- Hf2ZrNiSi4 (Pm), +1% [010] uniaxial strain: r2SCAN volume 16.3 Å^3/atom